DFT results

Crystal, Symmetry, Method, Formation energy [eV/atom]
Mn2CoO4, I4_1/a, r²SCAN+rVV10, -1.9